Simulation summary

With DFT (r2SCAN), we obtain for SiB2O5 (P212121, No. 19) a net moment of 0.0 μB/atom.
Calculations on Cu6Au3Be2Zn4 (I4/mmm, No. 139) with DFT (r2SCAN) yield a net moment of 0.0 μB/atom.
Calculations on Zr4GeN2 (Cmcm, No. 63) with DFT (r2SCAN) yield a net moment of 0.0 μB/atom.
Calculations on Cs2CuAlCl2F4 (P21/m, No. 11) with hybrid DFT (HSE06) yield a net moment of 0.0 μB/atom.
With DFT (r2SCAN), we obtain for NaCo4Al2Te2 (P4/mmm, No. 123) a net moment of 0.0 μB/atom.
With DFT (r2SCAN), we obtain for GdCuMg14Se16 (Fmm2) (remark: the magnetic order is undecided) a net moment of 0.2 μB/atom.
With DFT (r2SCAN), we obtain for CaTi5O11 (Pnma, No. 62) a net moment of 0.0 μB/atom.
Calculations on BeSi2CN2 (Cmc21, No. 36) with hybrid DFT (HSE06) yield a net moment of 0.0 μB/atom.
With DFT (r2SCAN), we obtain for Sc2TiN3 (C2/m, No. 12) a net moment of 0.0 μB/atom.
With DFT (r2SCAN), we obtain for BiSc2SbO6 (R3, No. 146) a net moment of 0.0 μB/atom.
Calculations on CuZn7Al7GeP8S8 (R3m) with r²SCANh yield a net moment of 0.0 μB/atom.
With r²SCAN+rVV10, we obtain for La4ZnTe3 (Pm-3m, No. 221) a net moment of 0.0 μB/atom.
Calculations on Ni8IrAl8Si2 (R-3m) with DFT (PBEsol) yield a net moment of 0.0 μB/atom.
With DFT (r2SCAN), we obtain for LaNb2C3 (Immm) a net moment of 0.0 μB/atom.
Calculations on CaCu2O4 (I41/a, No. 88) with hybrid DFT (HSE06) yield a net moment of 0.0 μB/atom.
With hybrid DFT (HSE06), we obtain for BaMg2P2 (Pnma) a net moment of 0.0 μB/atom.